Task: estimate the DFT-PBEsol result for Mg2CdZnO4 (space group Pm).
Answer: formation energy -1.96 eV/atom

Task: estimate the optB88-vdW result for the (110) face of WMo$_2$ (space group I4/mmm, No. 139) (t$_{film}$ = 11.1 Å).
Answer: density of states within about 0.2 eV of the Fermi energy 0.772 states/eV per atom

Task: estimate the DFT-PBEsol result for a neutral hafnium vacancy (next to 4 N and 2 O) in Hf$_2$N$_2$O (space group C2/m, No. 12) (30-site supercell).
Answer: computed maximum gap around the Fermi energy 1.458 eV and computed energy of the lowest unoccupied state relative to the highest occupied state 0.448 eV

Q: What does optB88-vdW give for TiSnS$_4$ (space group C2/m, No. 12)?
A: The density of states within about 0.2 eV of the Fermi energy is 0.210 states/eV per atom.